Q: What does r²SCAN+rVV10 give for CdCl2 (R-3m)?
A: The density-of-states mass of the electrons is 0.38 mₑ, the density-of-states mass of the holes is 11.73 mₑ, the electrons' least distance to the next band, among the states near their edge is 2.52 eV, the electron mass in the lightest direction is 0.37 mₑ, the electron mass in the heaviest direction is 0.42 mₑ and the distance from the electrons' edge to the other spin's is 0.00 eV.

When CaO (phase not stated) is measured, the electron mass is 0.5 m_e (700 K, Hall mobility).
Q: What does r2SCAN give for tetragonal calcia (CaO) (I4/m)?
A: The density-of-states mass of the electrons is 1.10 mₑ, the density-of-states mass of the holes is 2.36 mₑ, the electrons' least distance to the next band, among the states near their edge is 1.15 eV, the electron mass in the lightest direction is 1.05 mₑ, the electron mass in the heaviest direction is 1.71 mₑ and the distance from the electrons' edge to the other spin's is 0.00 eV.

Task: estimate the r²SCAN+rVV10 result for hexagonal beryllium telluride (BeTe) (P63mc).
Answer: density-of-states mass of the electrons 1.73 mₑ, density-of-states mass of the holes 1.00 mₑ, electrons' least distance to the next band, among the states near their edge 0.06 eV, electron mass in the lightest direction 0.31 mₑ, electron mass in the heaviest direction 0.92 mₑ and distance from the electrons' edge to the other spin's 0.00 eV

Task: estimate the r²SCAN+rVV10 result for monoclinic Na2Bi2Ti3O10 (Pc).
Answer: density-of-states mass of the electrons 2.14 mₑ, density-of-states mass of the holes 13.40 mₑ, electrons' least distance to the next band, among the states near their edge 0.06 eV, electron mass in the lightest direction 0.91 mₑ, distance from the electrons' edge to the other spin's 0.00 eV and electrons' distance to the next band at their edge 0.08 eV

Task: estimate the r2SCAN result for monoclinic LiCuAl2S4 (Pc).
Answer: density-of-states mass of the electrons 0.30 mₑ, density-of-states mass of the holes 8.03 mₑ, electrons' least distance to the next band, among the states near their edge 0.52 eV, electron mass in the lightest direction 0.25 mₑ, electron mass in the heaviest direction 0.35 mₑ and distance from the electrons' edge to the other spin's 0.00 eV

Task: estimate the r²SCAN+rVV10, without spin-orbit coupling, at 300 K result for monoclinic gallium sesquisulfide (Ga2S3) (P21).
Answer: density-of-states mass of the electrons 0.38 mₑ and density-of-states mass of the holes 4.18 mₑ

Task: estimate the r²SCAN+rVV10 result for trigonal Ga2AlGe3As3O18 (P321).
Answer: density-of-states mass of the electrons 0.23 mₑ, density-of-states mass of the holes 3.41 mₑ, electrons' least distance to the next band, among the states near their edge 2.75 eV, electron mass in the lightest direction 0.22 mₑ, electron mass in the heaviest direction 0.24 mₑ and distance from the electrons' edge to the other spin's 0.00 eV

Task: estimate the r²SCAN+rVV10, without spin-orbit coupling, at 300 K result for orthorhombic SrAg2Sn2Cl8 (Pnn2).
Answer: density-of-states mass of the electrons 2.26 mₑ and density-of-states mass of the holes 7.16 mₑ

Task: estimate the r²SCAN+rVV10 result for SbO(AsO4) (C2/c).
Answer: density-of-states mass of the electrons 0.44 mₑ, density-of-states mass of the holes 5.50 mₑ, electrons' least distance to the next band, among the states near their edge 2.36 eV, electron mass in the lightest direction 0.41 mₑ, electron mass in the heaviest direction 0.49 mₑ and distance from the electrons' edge to the other spin's 0.00 eV

Task: estimate the a calculation of effective masses (r²SCAN on HSE06's structure, without spin-orbit coupling) result for orthorhombic LiSi3CN3 (Cmc21).
Answer: density-of-states mass of the electrons 0.78 mₑ, density-of-states mass of the holes 7.46 mₑ, mean hole mass 2.81 mₑ, electrons' least distance to the next band, among the states near their edge 0.31 eV, electron mass in the lightest direction 0.38 mₑ and electron mass in the heaviest direction 0.62 mₑ

Task: estimate the r²SCAN+rVV10, without spin-orbit coupling, at 300 K result for Y3AgSiSe7 (P63).
Answer: density-of-states mass of the electrons 1.36 mₑ and density-of-states mass of the holes 1.59 mₑ

Task: estimate the r²SCAN+rVV10 result for cubic Li2HgCl4 (Fd-3m).
Answer: density-of-states mass of the electrons 0.38 mₑ, density-of-states mass of the holes 7.77 mₑ, electrons' least distance to the next band, among the states near their edge 0.30 eV, electron mass in the lightest direction 0.39 mₑ, electron mass in the heaviest direction 0.39 mₑ and distance from the electrons' edge to the other spin's 0.00 eV